A Zn atom (bonded to 4 O; 2.91 Å from the defect) (the higher in shift of 2 such) at an O vacancy holding one H (charge -1; as H on metal; the missing O was bonded to 2 In and 1 Zn; nearest metals Zn at 1.4 Å, Ga at 1.5 Å, In at 2.4 Å, Zn at 2.9 Å and Zn at 3.5 Å) in amorphous InGaZnO4 (cooled at 3 K/ps) was studied in r²SCAN (remark: not checked against measurements; a learned potential made the glass; metals trap two of the electrons, and in HSE06 such forms are almost never as stable as charge +1; without the cell's charged background, about 0.2 eV higher per unit of positive charge; with the core hole its sign may differ), where its Zn 1s binding energy shift in the initial-state approximation, relative to the Zn mean in the pristine film equals 0.40 eV and its Zn 1s binding energy shift in the initial-state approximation, relative to the same atom without the defect equals 0.26 eV.
A Zn atom (bonded to 4 O; 2.53 Å from the defect) at interstitial H (charge +1; as a hydroxyl; nearest metals In at 2.5 Å, Zn at 2.5 Å, Zn at 2.5 Å, Zn at 2.7 Å and In at 2.8 Å) in a-InGaZnO (In:Ga:Zn = 1:1:4) was studied in r²SCAN (remark: not checked against measurements; a learned potential made the glass; includes a lasting rearrangement of the glass; without the cell's charged background, about 0.2 eV higher per unit of positive charge; with the core hole its sign may differ), where its Zn 1s binding energy shift in the initial-state approximation, relative to the Zn mean in the pristine film equals 0.13 eV and its Zn 1s binding energy shift in the initial-state approximation, relative to the same atom without the defect equals 0.20 eV.
A Zn atom (bonded to 4 O; 2.72 Å from the defect) at interstitial H (charge -1; as a hydroxyl; nearest metals Ga at 2.4 Å, In at 2.6 Å, Zn at 2.7 Å, In at 2.7 Å and In at 2.9 Å) in a-InGaZnO (In:Ga:Zn = 3:1:2) was studied in r²SCAN (remark: not checked against measurements; a learned potential made the glass; metals trap two of the electrons, and in HSE06 such forms are almost never as stable as charge +1; includes a lasting rearrangement of the glass; without the cell's charged background, about 0.2 eV higher per unit of positive charge; with the core hole its sign may differ), where its Zn 1s binding energy shift in the initial-state approximation, relative to the Zn mean in the pristine film equals -0.15 eV and its Zn 1s binding energy shift in the initial-state approximation, relative to the same atom without the defect equals -0.05 eV.
A Zn atom (bonded to 4 O and 1 H; to 5 O without the defect; 1.99 Å from the defect) at an O vacancy holding one H (charge -1; as H on metal; the missing O was bonded to 2 In and 1 Zn; nearest metals In at 2.0 Å, Zn at 2.3 Å, In at 2.5 Å, Ga at 2.8 Å and Ga at 3.4 Å) in a-InGaZnO (In:Ga:Zn = 3:2:1) was studied in r²SCAN (remark: not checked against measurements; a learned potential made the glass; it may ionize in a larger cell; metals trap two of the electrons, and in HSE06 such forms are almost never as stable as charge +1; without the cell's charged background, about 0.2 eV higher per unit of positive charge; with the core hole its sign may differ), where its Zn 1s binding energy shift in the initial-state approximation, relative to the Zn mean in the pristine film equals 0.08 eV and its Zn 1s binding energy shift in the initial-state approximation, relative to the same atom without the defect equals 0.71 eV.
Within r²SCAN, a Zn atom (bonded to 4 O; 3.81 Å from the defect) at interstitial H (charge -1; as H on metal; nearest metals Zn at 1.7 Å, In at 1.9 Å, Zn at 2.8 Å, Zn at 2.9 Å and Zn at 3.2 Å) in a-InGaZnO (In:Ga:Zn = 1:3:6) (remark: not checked against measurements; a learned potential made the glass; usually not the lowest form at this charge; without the cell's charged background, about 0.2 eV higher per unit of positive charge; with the core hole its sign may differ) is found to have a Zn 1s binding energy shift in the initial-state approximation, relative to the Zn mean in the pristine film of -0.08 eV and a Zn 1s binding energy shift in the initial-state approximation, relative to the same atom without the defect of -0.10 eV.
A Zn atom (bonded to 4 O; 3.61 Å from the defect) at an O vacancy holding one H (charge +1; as H on metal; the missing O was bonded to 4 Zn; nearest metals Zn at 2.0 Å, Zn at 2.1 Å, Zn at 2.2 Å, Zn at 2.6 Å and Zn at 3.6 Å) in amorphous indium-zinc oxide (1:5 In:Zn) was studied in r²SCAN (remark: not checked against measurements; a learned potential made the glass; includes a lasting rearrangement of the glass; without the cell's charged background, about 0.2 eV higher per unit of positive charge; with the core hole its sign may differ), where its Zn 1s binding energy shift in the initial-state approximation, relative to the Zn mean in the pristine film equals 0.21 eV and its Zn 1s binding energy shift in the initial-state approximation, relative to the same atom without the defect equals 0.06 eV.
A Zn atom (bonded to 5 O; 3.84 Å from the defect) at an O vacancy (charge 0; the missing O was bonded to 3 In; nearest metals In at 2.0 Å, Zn at 2.2 Å, In at 2.4 Å, In at 2.5 Å and In at 2.9 Å) in amorphous In-Ga-Zn oxide (In:Ga:Zn = 5:1:3) was studied in r²SCAN (remark: not checked against measurements; a learned potential made the glass; the structure isn't a minimum in HSE06; it may ionize in a larger cell; with the core hole its sign may differ), where its Zn 1s binding energy shift in the initial-state approximation, relative to the Zn mean in the pristine film equals -0.02 eV and its Zn 1s binding energy shift in the initial-state approximation, relative to the same atom without the defect equals -0.01 eV.
A Zn atom (bonded to 5 O; to 4 O without the defect; 2.77 Å from the defect) at interstitial H (charge -1; as H on metal; nearest metals Zn at 1.6 Å, In at 2.0 Å, Zn at 2.3 Å, Zn at 2.8 Å and In at 3.3 Å) in amorphous indium-zinc oxide (1:2 In:Zn) was studied in r²SCAN (remark: not checked against measurements; a learned potential made the glass; usually not the lowest form at this charge; without the cell's charged background, about 0.2 eV higher per unit of positive charge; with the core hole its sign may differ), where its Zn 1s binding energy shift in the initial-state approximation, relative to the Zn mean in the pristine film equals -0.28 eV and its Zn 1s binding energy shift in the initial-state approximation, relative to the same atom without the defect equals -0.40 eV.
Within r²SCAN, a Zn atom (bonded to 4 O; 3.96 Å from the defect) at an O vacancy (charge +2; the missing O was bonded to 3 In and 1 Zn; nearest metals Zn at 1.7 Å, In at 2.6 Å, In at 2.7 Å, In at 2.8 Å and Zn at 3.2 Å) in amorphous indium-zinc oxide (1:3 In:Zn) (remark: not checked against measurements; a learned potential made the glass; includes a lasting rearrangement of the glass; without the cell's charged background, about 0.2 eV higher per unit of positive charge; with the core hole its sign may differ) is found to have a Zn 1s binding energy shift in the initial-state approximation, relative to the Zn mean in the pristine film of 0.12 eV and a Zn 1s binding energy shift in the initial-state approximation, relative to the same atom without the defect of 0.24 eV.
A Zn atom (bonded to 4 O; 3.13 Å from the defect) at interstitial H (charge -1; as H on metal; nearest metals Zn at 1.7 Å, In at 2.0 Å, In at 2.6 Å, Zn at 3.0 Å and Ga at 3.1 Å) in amorphous In-Ga-Zn oxide (In:Ga:Zn = 5:1:6) was studied in r²SCAN (remark: not checked against measurements; a learned potential made the glass; usually not the lowest form at this charge; without the cell's charged background, about 0.2 eV higher per unit of positive charge; with the core hole its sign may differ), where its Zn 1s binding energy shift in the initial-state approximation, relative to the Zn mean in the pristine film equals 0.19 eV and its Zn 1s binding energy shift in the initial-state approximation, relative to the same atom without the defect equals 0.33 eV.
Within r²SCAN, a Zn atom (bonded to 4 O; to 5 O without the defect; 3.09 Å from the defect) at an O vacancy (charge +2; the missing O was bonded to 1 In, 2 Ga and 1 Zn; nearest metals Ga at 2.1 Å, Ga at 2.2 Å, In at 2.7 Å, Ga at 3.0 Å and Zn at 3.1 Å) in a-InGaZnO (In:Ga:Zn = 2:1:1) (remark: not checked against measurements; a learned potential made the glass; includes a lasting rearrangement of the glass; without the cell's charged background, about 0.2 eV higher per unit of positive charge; with the core hole its sign may differ) is found to have a Zn 1s binding energy shift in the initial-state approximation, relative to the Zn mean in the pristine film of -0.17 eV and a Zn 1s binding energy shift in the initial-state approximation, relative to the same atom without the defect of -0.19 eV.
A Zn atom (bonded to 3 O; to 4 O without the defect; 2.19 Å from the defect) at an O vacancy (charge 0; the missing O was bonded to 1 In and 2 Zn; nearest metals In at 1.8 Å, Zn at 1.8 Å, Zn at 2.2 Å, Zn at 2.8 Å and In at 3.4 Å) in amorphous In-Ga-Zn oxide (In:Ga:Zn = 1:1:2) was studied in r²SCAN (remark: not checked against measurements; a learned potential made the glass; with the core hole its sign may differ), where its Zn 1s binding energy shift in the initial-state approximation, relative to the Zn mean in the pristine film equals 0.51 eV and its Zn 1s binding energy shift in the initial-state approximation, relative to the same atom without the defect equals 0.59 eV.
Within r²SCAN, a Zn atom (bonded to 3 O; 2.96 Å from the defect) at interstitial H (charge -1; as a hydroxyl; nearest metals Ga at 2.4 Å, Zn at 2.5 Å, Zn at 2.5 Å, Zn at 2.6 Å and Zn at 3.0 Å) in amorphous gallium-zinc oxide (1:5 Ga:Zn) (remark: not checked against measurements; a learned potential made the glass; it may ionize in a larger cell; metals trap two of the electrons, and in HSE06 such forms are almost never as stable as charge +1; includes a lasting rearrangement of the glass; without the cell's charged background, about 0.2 eV higher per unit of positive charge; with the core hole its sign may differ) is found to have a Zn 1s binding energy shift in the initial-state approximation, relative to the Zn mean in the pristine film of 0.78 eV and a Zn 1s binding energy shift in the initial-state approximation, relative to the same atom without the defect of 0.23 eV.
A Zn atom (neighbours O at 1.94, 2.01 and 2.05 Å; H at 1.64 Å; nearest metal In at 3.10 Å; 1.64 Å from the defect) at an O vacancy holding one H (charge -1; as H on metal; the missing O was bonded to 2 In and 2 Zn; nearest metals Ga at 1.6 Å, In at 1.6 Å, Zn at 2.1 Å, Ga at 3.2 Å and Zn at 3.4 Å) in a-InGaZnO (In:Ga:Zn = 3:1:1) was studied in r²SCAN (remark: not checked against measurements; a learned potential made the glass; it may ionize in a larger cell; metals trap two of the electrons, and in HSE06 such forms are almost never as stable as charge +1; without the cell's charged background, about 0.2 eV higher per unit of positive charge; with the core hole its sign may differ), where its Zn 1s binding energy shift in the initial-state approximation, relative to the Zn mean in the pristine film equals 0.17 eV and its Zn 1s binding energy shift in the initial-state approximation, relative to the same atom without the defect equals 0.33 eV.
Within r²SCAN, a Zn atom (bonded to 4 O; 3.86 Å from the defect) at an O vacancy (charge 0; the missing O was bonded to 3 In and 1 Ga; nearest metals Ga at 1.6 Å, In at 1.9 Å, In at 2.4 Å, In at 2.4 Å and Ga at 3.5 Å) in a-InGaZnO (In:Ga:Zn = 2:1:2) (remark: not checked against measurements; a learned potential made the glass; with the core hole its sign may differ) is found to have a Zn 1s binding energy shift in the initial-state approximation, relative to the Zn mean in the pristine film of 0.52 eV and a Zn 1s binding energy shift in the initial-state approximation, relative to the same atom without the defect of 0.27 eV.
A Zn atom (bonded to 4 O; 3.77 Å from the defect) at interstitial H (charge -1; as H on metal; nearest metals Zn at 1.8 Å, In at 1.9 Å, Zn at 2.8 Å, Ga at 3.0 Å and Zn at 3.2 Å) in a-InGaZnO (In:Ga:Zn = 1:2:1) was studied in r²SCAN (remark: not checked against measurements; a learned potential made the glass; usually not the lowest form at this charge; includes a lasting rearrangement of the glass; without the cell's charged background, about 0.2 eV higher per unit of positive charge; with the core hole its sign may differ), where its Zn 1s binding energy shift in the initial-state approximation, relative to the Zn mean in the pristine film equals -0.18 eV and its Zn 1s binding energy shift in the initial-state approximation, relative to the same atom without the defect equals -0.19 eV.
Within r²SCAN, a Zn atom (bonded to 4 O; 2.27 Å from the defect) at an O vacancy (charge +2; the missing O was bonded to 1 In, 2 Ga and 1 Zn; nearest metals Ga at 1.9 Å, Ga at 2.2 Å, Zn at 2.3 Å, In at 2.7 Å and Ga at 3.0 Å) in a-InGaZnO (In:Ga:Zn = 2:3:1) (remark: not checked against measurements; a learned potential made the glass; without the cell's charged background, about 0.2 eV higher per unit of positive charge; with the core hole its sign may differ) is found to have a Zn 1s binding energy shift in the initial-state approximation, relative to the Zn mean in the pristine film of 0.75 eV and a Zn 1s binding energy shift in the initial-state approximation, relative to the same atom without the defect of 0.36 eV.
A Zn atom (bonded to 4 O; 3.20 Å from the defect) at interstitial H (charge -1; as H on metal; nearest metals Zn at 1.6 Å, Zn at 1.8 Å, Zn at 2.8 Å, Zn at 3.2 Å and Ga at 3.3 Å) in amorphous gallium-zinc oxide (1:2 Ga:Zn) was studied in r²SCAN (remark: not checked against measurements; a learned potential made the glass; usually not the lowest form at this charge; includes a lasting rearrangement of the glass; without the cell's charged background, about 0.2 eV higher per unit of positive charge; with the core hole its sign may differ), where its Zn 1s binding energy shift in the initial-state approximation, relative to the Zn mean in the pristine film equals 0.03 eV and its Zn 1s binding energy shift in the initial-state approximation, relative to the same atom without the defect equals -0.37 eV.
Within r²SCAN, a Zn atom (bonded to 5 O; 3.26 Å from the defect) at an O vacancy holding one H (charge -1; as H on metal; the missing O was bonded to 1 In, 1 Ga and 1 Zn; nearest metals Zn at 1.5 Å, Ga at 1.6 Å, In at 2.4 Å, Ga at 3.1 Å and Zn at 3.3 Å) in a-InGaZnO (In:Ga:Zn = 1:3:2) (remark: not checked against measurements; a learned potential made the glass; the structure isn't a minimum in HSE06; metals trap two of the electrons, and in HSE06 such forms are almost never as stable as charge +1; without the cell's charged background, about 0.2 eV higher per unit of positive charge; with the core hole its sign may differ) is found to have a Zn 1s binding energy shift in the initial-state approximation, relative to the Zn mean in the pristine film of -0.13 eV and a Zn 1s binding energy shift in the initial-state approximation, relative to the same atom without the defect of -0.07 eV.